At the r²SCAN level, Ca<sub>2</sub>Cu<sub>3</sub>AgP<sub>4</sub> [P-4m2] shows a ΔE<sub>f</sub> of -0.56 eV/atom.
At the r²SCAN level, Y<sub>2</sub>Ir<sub>2</sub>Zn<sub>15</sub> [R-3m] shows a ΔE<sub>f</sub> of -0.32 eV/atom.
At the r²SCAN level, LaFeTh<sub>2</sub>N<sub>5</sub> [I4/mcm] shows a ΔE<sub>f</sub> of -1.33 eV/atom.
At the r²SCAN+rVV10 level, La2YSb3 [P-3m1] shows a ΔE<sub>f</sub> of -1.48 eV/atom.
At the r²SCAN level, ZrZn<sub>11</sub>Ga [C2/m] shows a ΔE<sub>f</sub> of -0.12 eV/atom.
At the r²SCAN level, CuTi4N2S [P-6m2] shows a ΔE<sub>f</sub> of -1.35 eV/atom.
At the r²SCAN+rVV10 level, RbBePaSe<sub>4</sub> [P2<sub>1</sub>/m] shows a ΔE<sub>f</sub> of -1.38 eV/atom.
According to r²SCAN, Y6CoIr [Pmc21] has a ΔE<sub>f</sub> of -0.31 eV/atom.
At the r²SCAN+rVV10 level, Sr<sub>2</sub>Sb<sub>2</sub>S<sub>5</sub> [Ima2] shows a ΔE<sub>f</sub> of -1.20 eV/atom.
At the r²SCAN level, ScMgGe [Pnma] shows a ΔE<sub>f</sub> of -0.61 eV/atom.
At the r²SCAN level, Gd<sub>2</sub>YMg<sub>3</sub>AuGa<sub>2</sub> [Amm2] shows a ΔE<sub>f</sub> of -0.63 eV/atom.
At the r²SCAN+rVV10 level, C<sub>10</sub>H<sub>10</sub>O<sub>4</sub>S<sub>2</sub> [P-1] shows a ΔE<sub>f</sub> of -0.35 eV/atom.
According to r²SCAN+rVV10, SrSe<sub>3</sub> [Pc] has a ΔE<sub>f</sub> of -1.15 eV/atom.
At the r²SCAN level, Mg<sub>5</sub>Rh<sub>6</sub>Bi [Cmmm] shows a ΔE<sub>f</sub> of -0.49 eV/atom.
According to r²SCAN+rVV10, CuSeO<sub>4</sub>·5H<sub>2</sub>O [P-1] has a ΔE<sub>f</sub> of -0.98 eV/atom. In the lab, it shows a formation enthalpy of -1951 kJ/mol for CuSeO4(H2O)5 (triclinic).
According to r²SCAN, Ti<sub>2</sub>NbCo<sub>9</sub> [R-3m] has a ΔE<sub>f</sub> of -0.07 eV/atom.